Computed values

MoKF4 in #71 was studied in PBE, where its computed band-gap energy equals 1.66 eV.

Within r2SCAN, FeMn2VP4 in #9 is found to have a V/N of 12.4 Å^3/atom.